We ran HSE06 hybrid DFT on Li3Ni4SbO8 in I4/mmm and found that its computed band gap is 3.92 eV.
We ran HSE06 hybrid DFT on Mg2ZnWO6 in R3 and found that its computed least direct gap is 4.73 eV, its density is 6.14 g/cm³ and its energy above competing phases is 38 meV/atom.
We ran r2SCAN+U on perovskite DyGaO3 and found that its shear modulus is 95 GPa and its Young's modulus is 248 GPa.
Experimentally, Ge(SeO3)2 (P21/c) has a density of 4.336 g/cm³ (α, monoclinic, single crystal, X-ray density from lattice parameters). When Ge(SeO3)2 in P21/c is calculated with r2SCAN meta-GGA, the density is 4.25 g/cm³, the energy above competing phases is -49 meV/atom and the cohesive energy is 3.99 eV/atom.
When ordered Ga0.75Al0.25Se in P63mc is calculated with r2SCAN+rVV10, the volume is 24.6 Å³ per atom.
We ran AFQMC on cohesion (against r2SCAN) on CaSeO4 in I41/a and found that its correction by AFQMC to the cohesive energy is -0.03 eV per atom.
When a (010)-oriented CaAs3 surface in P-1 is calculated with r2SCAN+rVV10, the work function is 3.45 eV.
When a (210)-oriented B2 TiZn surface is calculated with r2SCAN meta-GGA, the surface energy is 2.20 J/m².
We ran r2SCAN+rVV10 on a (111)-oriented Si2BP surface in I-42d (remark: may be polar) and found that its surface energy is 2.03 J/m².
When Ba2Cu2NbF12 in P-1 is calculated with r2SCAN+U (remark: the magnetic order is undecided), the largest atomic moment is 0.69 μB and the magnetisation is 0.05 T.
We ran revTPSS on Fe5CoGa2 in P-4m2 and found that its formation energy is -0.16 eV per atom.
When In3VO6 in R-3 is calculated with spin-polarised G₀W₀@HSE06 (with r2SCAN+U's spin-orbit coupling added), the splitting of the conduction edge between the spins by G0W0 from HSE06 with spin-orbit coupling is 0.09 eV, the band gap by G0W0 from HSE06 with spin-orbit coupling is 1.93 eV and the margin from the conduction edge up to the lowest empty d level by G0W0 from HSE06 with spin-orbit coupling is 1.39 eV.